Computed values

When AuAg2Sb (P3m1) is calculated with PET-OMat-S (machine-learned potential) (remark: without LO-TO splitting), the highest phonon wavenumber at q = 0 (without LO–TO splitting) is 145 cm^-1.